First-principles data

HfNb2P [Cmcm] was studied in LDA (VWN), where its DOS near E_F (about ±0.2 eV) equals 0.464 states/eV per atom.
Measurements on unstrained MnB4 (monoclinic) find a density of 4.45 g/cm³ (theoretical density from lattice). Within DFT (r2SCAN), MnB4 [Pnnm] (+0.75% uniaxial strain along [100]) is found to have a lattice parameter along the a axis of 4.630 Å, a unit-cell edge length b of 5.330 Å, a lattice constant c of 2.932 Å, a theoretical density of 4.507 g/cm³, an avg. NN distance r_NN of 1.769 Å and a minimum first-shell distance around B of 1.710 Å.
Within hybrid DFT (HSE06), Cd2ZnS2Te [P3m1] (+1.5% uniaxial strain along [1-100]) is found to have a theoretical E_g^dir of 0.508 eV.
GeTa₄C₄Sn [I-4] was studied in DFT (r2SCAN), where its theoretical E_g equals 0.00 eV.
C₁₀H₁₂N₂O₄ [P-1] was studied in HISS+SOC, where its theoretical E_g equals 5.63 eV.
Li₇TaO₆ [R3] (+1% biaxial strain parallel to (10-10), zero out-of-plane strain) was studied in PET-MAD-S 1.6+D3(BJ) (machine-learned potential), where its ΔE vs. the undeformed cell equals 1.476 meV/atom and its average in-plane stress (tensile positive) equals 2.520 GPa.
Within hybrid DFT (HSE06), AgBC₄N₄ [P-43m] is found to have an average volume per atom of 19.3 Å^3/atom.
Within DFT (LDA), MoSiC₂ [P-4m2] (at 7.5 GPa) (remark: without LO-TO splitting) is found to have a maximum zone-center phonon frequency (no LO-TO splitting) of 756 cm⁻¹.
VH₄ [C2/c] (cell parameters taken from SnH₄) was studied in PBEsol+SOC, where its net magnetization equals 0.20 μ_B/atom.
Within DFT (r2SCAN), inverse spinel MgFe₂O₄ [Imma] is found to have a theoretical E_g of 0.75 eV.
Within DFT-PBEsol, Zn₃SbI₃ [Pm] (remark: without LO-TO splitting) is found to have a maximum zone-center phonon frequency (no LO-TO splitting) of 246 cm⁻¹.
DySnO [P4/nmm] was studied in DFT-PBEsol (remark: not the ground state), where its theoretical E_g equals 0.00 eV.